DFT results

Q: What does PBEsol give for RbZnAs (P6_3/mmc) (remark: doubtful: the gap is so narrow that the bands may be inverted)?
A: The hole mass (harmonic mean over directions) is 0.065 m_e.

Q: What does HSE06 give for Na2Sr2ZnHgBi2 (P-4m2) (3 + 3 superlattice)?
A: The hole mass (harmonic mean over directions) is 0.221 m_e.

Q: What does mTASK give for Ru2P2SeS (Pc) (2 + 2 superlattice)?
A: The hole mass (harmonic mean over directions) is 0.602 m_e.

Q: What does HSE06 give for IrSnS (P2_1/c)?
A: The hole mass (harmonic mean over directions) is 0.370 m_e.

Task: estimate the PBEsol result for MgCdZn2Se4 (Pmm2).
Answer: hole mass (harmonic mean over directions) 0.287 m_e

Task: estimate the v2-sregTM result for MgAl2Se2S2 (C2) (1/1 superlattice).
Answer: hole mass (harmonic mean over directions) 1.255 m_e

Q: What does r2SCAN+D4 give for MgSiAsP (P-4) (2/2 superlattice)?
A: The hole mass (harmonic mean over directions) is 0.322 m_e.

Task: estimate the r2SCAN result for Be4IrAl (F-43m).
Answer: hole mass (harmonic mean over directions) 0.268 m_e and median energy of the optical transitions 3.885 eV